compound; space group; functional; formation energy [eV/atom]
ThIr₃B₂; P6/mmm; r2SCAN+rVV10; -0.74
Be71Al; P-62m; r2SCAN; 0.02